Calculated properties

1. lanthanum on the silicon site near the interface of a-La2O3 on a-SiO2, 3.0 Å into the amorphous SiO2 from interface 1, at a site bonded to 4 O: hybrid DFT (HSE06) (remark: one site in one model; shallow levels aren't counted; includes a wider rearrangement of the stack) stable charge across the gap of amorphous La2O3 -1 e